r2SCAN+rVV10 predicts that RuCd₇As₁₆ (space group No. 23) has a bulk modulus of 49 GPa. r2SCAN+rVV10 gives AgHgZnGaSe4 (space group I-4) a shear modulus of 18 GPa and a Young's modulus of 50 GPa. HSE06 gives FrRbS (space group P63/mmc) a computed least direct gap of 2.99 eV and a computed band gap with spin-orbit coupling of 2.97 eV. PBEsol against the same mixture gives MgPt3 (space group Pm-3m) (compare: mixture) an energy in PBEsol above the mixture of its competing phases of -45 meV per atom.